* InAuY2 in P4/mmm: BEEF-vdW electronic density of states near the Fermi level (within about 0.2 eV) 0.670 states/eV per atom
* Ti2SiAsTe2 in P-4m2: DFT-LDA electronic density of states near the Fermi level (within about 0.2 eV) 0.373 states/eV per atom